Calculated properties

HSE06+D3(BJ) run on Pt5S2Se3Te5 (P3m1), Bi substituting for Te (site 4 of 5), 1 in 15 finished: ΔE_sub = 0.00 eV
DFT-LDA run on YCu2Ga2 (No. 129) (remark: without LO-TO splitting) finished: top zone-centre optical mode = 264 cm-1
MS-B86bl run on TiFeP (No. 189), Se replacing P (SeP) (next to 3 Fe and 6 Ti), 1 out of 9 finished: density of states within about 0.4 eV of the Fermi energy = 0.653 states/eV per atom
MACE-MPA-0 (machine-learned potential) run on Sc4TiO4Se4 (No. 12) finished: bulk modulus B = 80 GPa
HSE06 hybrid DFT run on Ge3Si11 (No. 8), neutral antisite Si on the Ge sublattice (SiGe) (site 3 of 3), 28-atom simulation cell finished: calculated largest gap near EF = 1.143 eV, calculated ε(lowest unoccupied) − ε(highest occupied) = 1.143 eV
MACE-MPA-0 (machine-learned potential) run on In3Al5PAs7 (No. 8), Ge replacing Al (GeAl) (site 2 of 5), 1 out of 15 finished: ΔE_sub = 1.30 eV
DFT (PBEsol) run on ZrNbSb(001) slab (No. 139), 7.4 Å thick film finished: E_surf = 1.09 J m-2
DFT-LDA run on InSb3S6 (No. 36) (remark: doubtful: it includes the strain energy of another functional's geometry) finished: formation energy per atom = -0.33 eV atom⁻¹